Simulation summary

Within r2SCAN on HSE06 geometries, interstitial O (O_i) in β-Si3N4 (#176) (charge -1, spin 1/2, about Cs symmetry, nucleus: N with 3 Si at 1.74 to 1.75 Å, 2.5 Å from the atom with the most spin) (remark: this charge is never the stable one; in a test radical the isotropic part was over 25% off the all-electron value) is found to have an isotropic ¹⁴N hyperfine coupling a of 7.79 MHz and an axial ¹⁴N hyperfine coupling b (A∥ = a + 2b) of 4.09 MHz.